DFT results

* RuIrCo (space group P3m1, #156), neutral Ru monovacancy, 27 atoms per supercell: r2SCAN (remark: doubtful) net spin magnetisation per cell 17.98 Bohr magnetons